First-principles data

α-BeO, Ni interstitial | DD-RSH-CAM (remark: a lower state may be missing; this method missed its lab check on levels) | zero phonon line (hole capture at charge +1): 6.17 eV | relaxation energy (hole capture at charge +1): 1.54 eV | mean phonon energy (hole capture at charge +1): 108 meV | lower bound on the Huang Rhys factor (hole capture at charge +1): 14.2 | classical barrier to nonradiative capture (hole capture at charge +1): 3.49 eV | emission peak if radiative (hole capture at charge +1): 4.63 eV
Ta(N(CH$_3$)$_2$)5/purge/SiCl$_4$/purge/H$_2$/purge thermal ALD process for TaSi$_2$ on TaSi$_2$(10$\bar{1}$2) (Si termination), doses: 10 Pa for 2 s then 100 Pa for 10 s then 100 Pa for 10 s, with 5 s purges | a mean-field microkinetic model on rev-vdW-DF2 (worse than guessing on published processes) (remark: this model missed its lab check; the model has no sink for the precursor's carbon, so any that stays limits growth; saturation is unsure, as dense layers rebuild the surface; no growth of TaSi2, with solid C favoured; that may be false, as this functional puts deposition too far uphill) | net Si growth per cycle (200 °C): 0.00 atoms/nm² | net Ta growth per cycle (200 °C): 0.00 atoms/nm² | net Si growth per cycle (300 °C): 0.00 atoms/nm² | net Ta growth per cycle (300 °C): 0.00 atoms/nm²
bare amorphous InGaZnO4, Si atom (bonded to 4 O, and to O of the surface) of intact adsorbed Si(OEt)4, coverage 0.86 per nm² | r²SCAN+rVV10 (remark: one small patch, and a learned potential made the glass; at best metastable, as a reacted form is lower) | shortest bond length Si-O: 1.64 Å | longest bond length Si-O: 1.90 Å | bond length Si-O (to the surface): 1.68 Å | height above the adsorbate-free surface's top heavy atom: 0.9 Å
gaseous SbMe2(NHMe), name: dimethyl(methylamido)antimony | CCSD(T)//ωB97X-D3(BJ) (remark: not checked against measurements) | vertical ionization energy: 8.47 eV | adiabatic ionization energy: 7.64 eV
isolated Cu adatom on Co(0001) with 25% Ni in the top layer | transition-state theory on RPBE (remark: not checked against measurements; the added element's arrangement is assumed; only a scale, as the barrier is under 3 kT) | rate per path of hopping in the easiest direction (25 °C): 9.5e+10 s⁻¹ | rate per path of hopping in the easiest direction (100 °C): 1.7e+11 s⁻¹ | rate per path of hopping in the easiest direction (250 °C): 3.2e+11 s⁻¹ | rate per path of hopping in the easiest direction (400 °C): 4.5e+11 s⁻¹
anion-doped polar o-Hf$_{0.5}$Zr$_{0.5}$O$_2$ with 9.38% of the anion sites occupied by N and 4.69% of the O sites vacant as charge compensation, zero stress, single Hf$_{16}$Zr$_{16}$O$_{55}$N$_6$ SQS, single domain, axis 1 ∥ long axis, axis 3 ∥ P (fluorite reference) | DFT (PBEsol) (remark: not checked against measurements; a more distorted form of the stress-free polar phase is lower) | piezoelectric constant d33: -1.5 pm/V | piezoelectric constant d31: 0.7 pm/V | piezoelectric constant d32: -2.0 pm/V | piezoelectric constant d15: 0.6 pm/V | piezoelectric constant d24: 9.4 pm/V | piezoelectric constant d33,f of a clamped film (along c): -1.98 pm/V
gas-phase reaction CrO2Cl2 + NH3 → CrO2Cl(NH2) + HCl | PBE0-D3(BJ) | magnitude of the transition state's imaginary frequency: 498 cm-1 | N-H distance in the transition state (breaking bond): 1.191 Å | Cr-Cl distance in the transition state (breaking bond): 3.222 Å | Cl-H distance in the transition state (forming bond): 1.626 Å | Cr-N distance in the transition state (forming bond): 1.931 Å
amorphous multicomponent oxide with In, Ga and Zn cations in a mole ratio of 3:1:2, O atom (bonded to 1 In and 2 Ga at 1.86 to 2.11 Å), defect-free quenched configuration #1 | HSE06 on r²SCAN geometries (remark: such values missed their lab check; a learned potential made the glass) | quadrupole coupling C_Q of ¹⁷O: 5.58 MHz
the reaction MoOCl3(g) + 3/2 CH3OH(g) → Mo(s) + 3/2 HCHO(g) + 1/2 O2(g) + 3 HCl(g) | optB88-vdW//rev-vdW-DF2 (remark: this method missed its lab check, putting depositions too far uphill) | electronic reaction energy: 4.81 eV | reaction free energy with each gas at 1 bar (200 °C): 3.02 eV | reaction free energy with each gas at 1 bar (300 °C): 2.73 eV | reaction free energy with each gas at 1 bar (400 °C): 2.43 eV
SiO2 on Si(001) (model 2), Si atom (bonded to 3 O at 1.62 to 1.64 Å and 1 Si at 2.43 Å; 1.3 Å from the defect's centre; 2.9 Å into the amorphous SiO2 from the interface) at an O vacancy (charge 0; 3.9 Å into the amorphous SiO2 from the interface) in a stack | PBEsol ΔSCF on HSE06 geometries (remark: atoms' shifts narrowly missed their lab check; one small model of the interface; the frozen core made Si's shifts 12% too large in test molecules; includes this model's interface dipole) | core-level Si 2p binding-energy shift (relative to the mean line inside the Si without the defect): 3.10 eV | initial-state part of the Si 2p shift (relative to the mean line inside the Si without the defect): 1.40 eV | final-state (screening) part of the Si 2p shift (relative to the mean line inside the Si without the defect): 1.70 eV
isolated neutral Ag–Pb diatomic system, state: lowest found, energy reference: free atoms | scalar-relativistic PBE0 (remark: not checked against measurements) | interaction energy (0.9 Å apart): 514.1 eV | interaction energy (1 Å apart): 327.4 eV | interaction energy (1.1 Å apart): 213.2 eV
wurtzite Al0.75Sc0.25N with Zr on 6.25% of the cation sites and compensating vacancies on 2.08% of the cation sites, (0001) film at -1% biaxial strain, one quasi-random Al32Sc12Zr3N48 cell | DFT (PBEsol) (remark: the same calculation in r2SCAN+rVV10 missed its lab check) | optical permittivity perpendicular to c: 5.48 | optical permittivity along c: 5.82
one carbon atom incorporated on the iridium sublattice of IrSi at 0.6 Å below the silicon-terminated (011) face, axis convention b < a < c, C relaxes away from the substitutional site | RPBE on rescaled rev-vdW-DF2 geometries (remark: the same calculation in rev-vdW-DF2 missed its lab check on pure metals; reference state: a whole plane shifted sideways, so it may depend on the slab's size) | segregation energy (from the like site 3.5 Å deep, negative if this site is favored): -0.22 eV
4H-SiC (space group P63mc), interstitial Ti, 4H polytype, charge +1, spin 3/2, about C3v symmetry, nucleus: Si with 4 C at 1.88 to 1.89 Å, 3.68 Å from the atom with the most spin, mean of 3 alike | r²SCAN on HSE06 geometries (remark: the isotropic part lacks core polarization) | isotropic ²⁹Si hyperfine coupling a: -4.45 MHz | axial ²⁹Si hyperfine coupling b (A∥ = a + 2b): -0.41 MHz
diamond cubic Si (space group Fd-3m), B on Si's site next to a vacancy of Si, charge 0, spin 1/2, about Cs symmetry, nucleus: Si with 4 Si at 2.36 Å, 5.89 Å from the atom with the most spin | r²SCAN on HSE06 geometries | net spin on the atom (in its Voronoi cell): 0.013 electrons
amorphous multicomponent oxide with In, Ga and Zn cations in a mole ratio of 1:3:2, O atom (bonded to 1 Ga and 3 Zn; 2.94 Å from the defect) at interstitial H (charge -1; as H on metal; nearest metals Zn at 1.7 Å, Zn at 1.7 Å, Zn at 2.4 Å, Zn at 3.1 Å and In at 3.1 Å) | r2SCAN meta-GGA (remark: such values missed their lab check; a learned potential made the glass; usually not the lowest form at this charge; the sign means little, as η is near 1) | quadrupole coupling C_Q of ¹⁷O: -3.56 MHz | field-gradient asymmetry η: 0.92
TiO$_2$:Al (rutile, 2 Al_Ti + 1 V_O in 16 f.u.), lowest arrangement found, (001) film at 0% biaxial strain, space group Fmm2, the ideal rutile cell's axes a ≤ b | PBEsol on r²SCAN+rVV10 geometries (remark: not checked against measurements) | mean Born effective charge of Al along a: 3.92 e | mean Born effective charge of Al along b: 3.92 e | mean Born effective charge of Al along c: 3.47 e | mean Born effective charge of Ti along a: 5.50 e | mean Born effective charge of Ti along b: 5.50 e | mean Born effective charge of Ti along c: 7.12 e
perovskite-structured NdInO$_3$, relaxed to zero stress, Pnma symmetry, referred to the pseudocubic cell with a ≤ b ≤ c | DFT-LDA (remark: the same calculation in r2SCAN+rVV10 missed its lab check) | soft-mode frequency along a: 111 cm-1 | soft-mode frequency along b: 149 cm-1 | soft-mode frequency along c: 149 cm-1 | soft-mode share of the ionic permittivity along a: 0.22 | soft-mode share of the ionic permittivity along b: 0.18 | soft-mode share of the ionic permittivity along c: 0.18
a-Al$_2$O$_3$ slab with 7.2 surface OH per nm², reaction CF3COOH → O2CCF3* + H*, 1.11 nm² supercell, gas pressure 10 Pa | transition-state theory on ωB97M-V//r²SCAN+rVV10 (remark: r2SCAN+rVV10 missed its lab check on sticking probabilities; one patch of a glass that a learned potential made; other bonds change too; the slab has a lower form; with estimated vibrations) | log10 of the rate constant of the reaction from the adsorbed state in s⁻¹ (250 °C): 11.3
monoclinic HfO$_2$ (space group P2$_1$/c), Hf vacancy, spin-1/2 center with charge +1 and roughly C1 symmetry | PBEsol on HSE06 geometries (remark: a lower, rearranged state exists; the state is in doubt) | net spin on all the Hf atoms: -0.01 electrons | net spin on all the O atoms: 1.01 electrons
an isolated pair of neutral O and Ti atoms, lowest electronic state found, relative to the separate atoms | scalar-relativistic LDA (remark: not checked against measurements) | interaction energy (0.4 Å apart): 780.3 eV | interaction energy (0.45 Å apart): 576.3 eV | interaction energy (0.5 Å apart): 422.8 eV | interaction energy (0.6 Å apart): 223.6 eV | interaction energy (0.7 Å apart): 117.8 eV | interaction energy (0.8 Å apart): 61.96 eV
wurtzite AlN (space group P6$_3$mc), substitutional As impurity at the Al site, charge -1, spin 1/2, about Cs symmetry, nucleus: Al with 4 N at 1.88 to 1.90 Å, 5.07 Å from the atom with the most spin, mean of 2 alike | PBEsol on HSE06 geometries (remark: this charge is never the stable one) | quadrupole coupling eQVzz/h of ²⁷Al: 1.57 MHz | net spin on the atom (in its Voronoi cell): 0.004 electrons
Ru(0001) with O adatoms occupying 25% of the hcp hollow sites in a (2×2) array, reaction MoO2Cl2 → MoOCl2* + O*, 1.01 nm² periodic slab model | RPBE//r²SCAN+rVV10 (remark: r2SCAN+rVV10 missed its lab check on barriers; a higher saddle may lie on the way) | activation barrier (from the adsorbed state): 0.52 eV | transition-state energy (relative to the separated reactants): 0.43 eV
HfO$_2$ + 12.5 at.% Ga + 12.5 at.% Ta (cation basis), orthorhombic Pbca, antipolar, cell and ions relaxed to zero stress, single Hf$_{24}$Ga$_4$Ta$_4$O$_{64}$ SQS cell | r²SCAN+rVV10 | volume per cation site: 32.01 Å³
gaseous Nb(SH), name: (sulfanyl)niobium | ωB97X-D3(BJ) | harmonic wavenumber (mode 1 of 3 in ascending order): 385 cm-1 | harmonic wavenumber (mode 2 of 3 in ascending order): 538 cm-1 | harmonic wavenumber (mode 3 of 3 in ascending order): 2694 cm-1
CH$_3$* on W(110), periodic surface cell of 1.14 square nanometres | r²SCAN+rVV10//rev-vdW-DF2 | mean adsorption energy per adsorbate (negative if bound) (12.3 per nm²): -1.65 eV
the first intermediate in the aqueous cleavage of the Sn-O bond of Sn(OH)3-OSi(OH)3 (a cluster model of a silicate of Sn) by F⁻, 3 further explicit waters, etchant at 1 mol/L, a path on which the metal first binds the new group; at this point: with the bond whole and a new group other than water on the metal | B3LYP-D4/C-PCM | Sn-O distance (bond to the leaving group): 2.044 Å | Sn-F distance (new bond): 2.028 Å | angle between the new bond and the bond to the leaving group: 93 degrees
a 3-atom Co cluster on bare NiAl(110), lowest form found, unreacted with the surface | r²SCAN+rVV10 (remark: this method missed its lab check; the reference is hcp Co, though this method puts fcc lower) | energy per atom relative to the bulk metal: 1.14 eV
amorphous HfSiO4, reaction Si-O + H2O → Si-OH + H-O of one molecule with one Si-O bond, at one 1.62 Å bond picked as typical, with the attacked Si bonded to 4 O, and the leaving O to 2 Si at an angle of 133° to the bond | r²SCAN+rVV10 (remark: this method missed its lab check on reaction energies; a learned potential made the glass; other bonds change too; the search is unsure in glasses with a metal) | free energy of reaction (each gas at 1 bar, 25 °C): 0.79 eV | free energy of reaction (each gas at 1 bar, 400 °C): 1.39 eV | free energy of reaction (each gas at 1 bar, 900 °C): 2.15 eV
amorphous SiO2 with 4.1 OH per nm², reaction OH* + FC6H4NH2 → C6H5FN* + H2O, 1.45 nm² cell, gas at 10 Pa | transition-state theory on rev-vdW-DF2//r²SCAN+rVV10 (remark: this method missed its lab check on sticking probabilities; one patch of a glass that a learned potential made; the slab has a lower form) | log10 of the net rate per site in s⁻¹, ignoring competing reactions (150 °C): -7.4 | log10 of the net rate per site in s⁻¹, ignoring competing reactions (250 °C): -6.3 | log10 of the net rate per site in s⁻¹, ignoring competing reactions (350 °C): -5.5 | log10 of the net rate per site in s⁻¹, ignoring competing reactions (450 °C): -4.9
wurtzite AlN with 4.17% Sr and 4.17% Si on the cation sublattice, cell and ions relaxed to zero stress, single Al$_{44}$Sr$_2$Si$_2$N$_{48}$ SQS cell | r²SCAN+rVV10 (remark: this method missed its lab check) | electromechanical coupling kt²: 6.4 %
amorphous multicomponent oxide with In, Ga and Zn cations in a mole ratio of 5:1:3, In atom (bonded to 6 O; 3.51 Å from the defect) at interstitial H (charge +1; as a hydroxyl; nearest metals In at 2.5 Å, In at 2.7 Å, Zn at 2.8 Å, In at 2.9 Å and In at 3.0 Å) | r2SCAN meta-GGA (remark: such values missed their lab check, which had only other elements; a learned potential made the glass) | quadrupole coupling C_Q of ¹¹⁵In: -177 MHz | field-gradient asymmetry η: 0.14